Calculated properties

We ran PBE0@PBE on ordered Ge0.5Si0.5O2 (I41md) (+0.75% uniaxial deformation along [001]) and found that its calculated smallest direct gap is 5.670 eV.